According to LDA, ordered Mg₀.₇₅Cd₀.₂₅O in P2/m has a hole mass (harmonic mean over directions) of 1.088 m_e.
According to GGA-PBE, a 2D slab of SbNbC₂ has a hole mass (harmonic mean over directions) of 0.667 m_e.
At the TASK level, CdZn₂S₂Se in P3m1 shows a hole mass (harmonic mean over directions) of 0.563 m_e.
Experiment gives unstrained InSe (γ, R3m) a hole mass of 0.17 m_e (along c, photoluminescence). According to LDA, gamma-indium(II) selenide in R3m (-1.6% uniaxial strain along [11-20]) (remark: doubtful: the gap is so narrow that the bands may be inverted) has a hole mass (harmonic mean over directions) of 0.068 m_e.
According to GGA-PBEsol, SnSrTi₂O₆ (tin strontium titanium oxide) in P4/mmm has a hole mass (harmonic mean over directions) of 0.441 m_e.
According to GGA-PBEsol, BeHg₃Zn₂Se₆ (beryllium mercury zinc selenide) in Cm (on the lattice of BeHg3Zn2S6) (remark: doubtful: a control may not isolate what it is meant to, or may not be quite as described) has a hole mass (harmonic mean over directions) of 0.136 m_e.
At the r²SCAN level, hexagonal Gd2O3 in P-3m1 shows a hole mass (harmonic mean over directions) of 1.022 m_e and a largest spin moment on one atom of 6.750 μB.
According to rev-vdW-DF2, SiH in P3̄m1 (-3% biaxial strain in the (0001) plane, other dimensions held) (remark: doubtful) has a hole mass (harmonic mean over directions) of 0.295 m_e.
At the LDA level, trirubidium antimonide (Rb₃Sb) in Fm3̄m (at 2 GPa) shows a hole mass (harmonic mean over directions) of 0.668 m_e.
At the r²SCAN+D3(BJ) level, CuC₅N₃H₄S in P2₁ (at 4 GPa) (remark: doubtful) shows a hole mass (harmonic mean over directions) of 1.521 m_e.
At the PBE+D3(BJ) level, SnPtS₄ (tin platinum sulfide) in P3̄m1 (+1% biaxial strain in the (0001) plane) (remark: doubtful) shows a hole mass (harmonic mean over directions) of 1.150 m_e.
At the LDA level, TiSi₂O₆ in C222 (+2.4% biaxial strain in the (100) plane) (remark: doubtful) shows a hole mass (harmonic mean over directions) of 1.971 m_e.
According to GGA-PBEsol, ordered ZnS₀.₆₂₅Se₀.₃₇₅ in P3m1 (+2% uniaxial strain along [1-100]) has a hole mass (harmonic mean over directions) of 0.387 m_e, an energy relative to the unstrained cell of 2.070 meV/atom and a uniaxial stress, positive in tension of 1.753 GPa.
According to rev-vdW-DF2, SnCdO₂ (tin cadmium oxide) in Cm (on the lattice of SnGeO2) has a hole mass (harmonic mean over directions) of 0.919 m_e.
According to GGA-PBEsol, ordered SrHf₀.₅Ti₀.₅O₃ in P4/mmm (at 12 GPa) (remark: doubtful) has a hole mass (harmonic mean over directions) of 1.165 m_e.
In the lab, C (diamond, Fd-3m) shows a hole mass of 1.1 m_e (single crystal, effective mass from Hall data, natural p-type, Hall measurements). According to SCC-DFTB (tight binding), lonsdaleite (carbon) has a hole mass (harmonic mean over directions) of 0.565 m_e.